HfFeP (Pnma, #62), (100) surface, d_slab = 6.2 Å by PBEsol+DMFT => maximum long-time d-shell magnetic moment in the paramagnetic phase 0.280 Bohr magnetons, maximum instantaneous local moment of a d shell 1.731 Bohr magnetons
V8Al4CN3 (P-3m1, #164), Fe at the Al position (site 2 of 2), 8.33% Fe doping by PBEsol+DMFT => maximum long-time d-shell magnetic moment in the paramagnetic phase 1.952 Bohr magnetons, maximum instantaneous local moment of a d shell 2.440 Bohr magnetons
CoNiInSb (Pmma, #51) by PBEsol+DMFT => maximum long-time d-shell magnetic moment in the paramagnetic phase 0.591 Bohr magnetons, maximum instantaneous local moment of a d shell 1.479 Bohr magnetons
defect antifluorite Li6CoO4, Cd at the Li position (site 2 of 2), 1/24 substitution by PBEsol+DMFT => maximum long-time d-shell magnetic moment in the paramagnetic phase 2.854 Bohr magnetons, maximum instantaneous local moment of a d shell 2.881 Bohr magnetons
Mn3SiC (I4/mcm, #140) by PBEsol+DMFT => maximum long-time d-shell magnetic moment in the paramagnetic phase 0.795 Bohr magnetons, maximum instantaneous local moment of a d shell 2.071 Bohr magnetons, ratio of the quasiparticle effective mass to the band mass 2.165
La2FeGa10 (Fmmm) by PBEsol+DMFT (remark: not the ground state) => maximum long-time d-shell magnetic moment in the paramagnetic phase 1.041 Bohr magnetons, maximum instantaneous local moment of a d shell 1.869 Bohr magnetons
TaRh4Al5 (P4/mmm, #123), Zn at the Al position (site 1 of 3), 1/20 substitution by PBEsol+DMFT => maximum long-time d-shell magnetic moment in the paramagnetic phase 0.055 Bohr magnetons, maximum instantaneous local moment of a d shell 1.116 Bohr magnetons
Mn2Fe2Co (R3m, #160) by PBEsol+DMFT => maximum long-time d-shell magnetic moment in the paramagnetic phase 0.715 Bohr magnetons, maximum instantaneous local moment of a d shell 2.115 Bohr magnetons, ratio of the quasiparticle effective mass to the band mass 1.797
Cr4AlGeC2 (P-6m2, #187), (11-20) surface, d_slab = 4.3 Å by PBEsol+DMFT => maximum long-time d-shell magnetic moment in the paramagnetic phase 2.942 Bohr magnetons, maximum instantaneous local moment of a d shell 3.292 Bohr magnetons
CuAl2O4 (Fddd, #70), Ge at the Cu position, 1/4 substitution by PBEsol+DMFT => maximum long-time d-shell magnetic moment in the paramagnetic phase 0.002 Bohr magnetons, maximum instantaneous local moment of a d shell 0.144 Bohr magnetons
FeCuO (P4/nmm, #129) by PBEsol+DMFT (remark: not the ground state) => maximum long-time d-shell magnetic moment in the paramagnetic phase 3.711 Bohr magnetons, maximum instantaneous local moment of a d shell 3.773 Bohr magnetons
GdFe2 (Fd-3m), neutral Fe-on-Gd antisite, 24-atom cell by PBEsol+DMFT => maximum long-time d-shell magnetic moment in the paramagnetic phase 2.571 Bohr magnetons, maximum instantaneous local moment of a d shell 2.780 Bohr magnetons
TaMoSi (Pnma), (100) surface, 3.4 Å film by PBEsol+DMFT => maximum long-time d-shell magnetic moment in the paramagnetic phase 0.105 Bohr magnetons, maximum instantaneous local moment of a d shell 1.765 Bohr magnetons, ratio of the quasiparticle effective mass to the band mass 1.057
MnFe3Ni (R3m, #160), (11-20) surface, d_slab = 4.8 Å by PBEsol+DMFT => maximum long-time d-shell magnetic moment in the paramagnetic phase 3.464 Bohr magnetons, maximum instantaneous local moment of a d shell 3.639 Bohr magnetons
La2Ru3Co (R-3m, #166) by PBEsol+DMFT => maximum long-time d-shell magnetic moment in the paramagnetic phase 0.721 Bohr magnetons, maximum instantaneous local moment of a d shell 1.611 Bohr magnetons
CaNi4AsP2 (P4/mmm, #123), neutral P-on-As antisite, cell size N_atoms = 32 by PBEsol+DMFT => maximum long-time d-shell magnetic moment in the paramagnetic phase 0.088 Bohr magnetons, maximum instantaneous local moment of a d shell 0.984 Bohr magnetons
1T-NbS2 (P-3m1), Mg substituting for Nb, 25% Mg by PBEsol+DMFT (remark: doubtful: differences from other cells or methods may come from unequal k-meshes, smearings or other settings) => maximum long-time d-shell magnetic moment in the paramagnetic phase 0.100 Bohr magnetons, maximum instantaneous local moment of a d shell 1.647 Bohr magnetons
GeSe2 (I-42d), Cr substituting for Ge, 1 in 10 by PBEsol+DMFT => maximum long-time d-shell magnetic moment in the paramagnetic phase 2.282 Bohr magnetons, maximum instantaneous local moment of a d shell 2.725 Bohr magnetons
InNiO3 (R3c) by PBEsol+DMFT => maximum long-time d-shell magnetic moment in the paramagnetic phase 0.710 Bohr magnetons, maximum instantaneous local moment of a d shell 1.407 Bohr magnetons
Sc2Fe3RuC2P2 (Cm) by PBEsol+DMFT => maximum long-time d-shell magnetic moment in the paramagnetic phase 0.237 Bohr magnetons, maximum instantaneous local moment of a d shell 1.709 Bohr magnetons, ratio of the quasiparticle effective mass to the band mass 1.255
MgVN2 (R-3m), (11-20) surface, 8.7 Å film by PBEsol+DMFT => maximum long-time d-shell magnetic moment in the paramagnetic phase 0.783 Bohr magnetons, maximum instantaneous local moment of a d shell 1.771 Bohr magnetons, ratio of the quasiparticle effective mass to the band mass 1.748
SnZnCrSe4 (Imma, #74), Pb at the Sn position, 1/4 substitution by PBEsol+DMFT => maximum long-time d-shell magnetic moment in the paramagnetic phase 3.514 Bohr magnetons, maximum instantaneous local moment of a d shell 3.700 Bohr magnetons
HMnCl3 (P-1), sheet, 2 layers by PBEsol+DMFT (remark: not the ground state) => maximum long-time d-shell magnetic moment in the paramagnetic phase 4.869 Bohr magnetons, maximum instantaneous local moment of a d shell 4.882 Bohr magnetons
Rb6Ag3Cr3Se2Cl16 (P1, #1), middle pair by PBEsol+DMFT => maximum long-time d-shell magnetic moment in the paramagnetic phase 3.196 Bohr magnetons, maximum instantaneous local moment of a d shell 3.380 Bohr magnetons
Fe3Pt2Pd (P2/m, #10) by PBEsol+DMFT => maximum long-time d-shell magnetic moment in the paramagnetic phase 2.649 Bohr magnetons, maximum instantaneous local moment of a d shell 2.850 Bohr magnetons
phi-AgIn2 (I4/mcm, #140), vanadium at the In position, 1/16 substitution by PBEsol+DMFT => maximum long-time d-shell magnetic moment in the paramagnetic phase 3.435 Bohr magnetons, maximum instantaneous local moment of a d shell 3.594 Bohr magnetons
LiVSi2O6 pyroxene, (001) surface, d_slab = 9.9 Å by PBEsol+DMFT => maximum long-time d-shell magnetic moment in the paramagnetic phase 1.978 Bohr magnetons, maximum instantaneous local moment of a d shell 2.166 Bohr magnetons
RuCo6Rh2 (Immm) by PBEsol+DMFT => maximum long-time d-shell magnetic moment in the paramagnetic phase 0.448 Bohr magnetons, maximum instantaneous local moment of a d shell 1.570 Bohr magnetons, ratio of the quasiparticle effective mass to the band mass 1.674
Ba2MnZn2As2O2 (I4/mmm), neutral Zn vacancy, 36-atom cell by PBEsol+DMFT => maximum long-time d-shell magnetic moment in the paramagnetic phase 4.636 Bohr magnetons, maximum instantaneous local moment of a d shell 4.674 Bohr magnetons
V2Ga (Fmmm, #69) by PBEsol+DMFT => maximum long-time d-shell magnetic moment in the paramagnetic phase 0.282 Bohr magnetons, maximum instantaneous local moment of a d shell 1.904 Bohr magnetons, ratio of the quasiparticle effective mass to the band mass 1.348
infinite-layer CaCuO2, Cd at the Cu position, 25% Cd doping by PBEsol+DMFT => maximum long-time d-shell magnetic moment in the paramagnetic phase 0.339 Bohr magnetons, maximum instantaneous local moment of a d shell 0.893 Bohr magnetons
L21 TiFe2Al, (110) surface, d_slab = 8.1 Å by PBEsol+DMFT => maximum long-time d-shell magnetic moment in the paramagnetic phase 0.910 Bohr magnetons, maximum instantaneous local moment of a d shell 1.942 Bohr magnetons, ratio of the quasiparticle effective mass to the band mass 1.818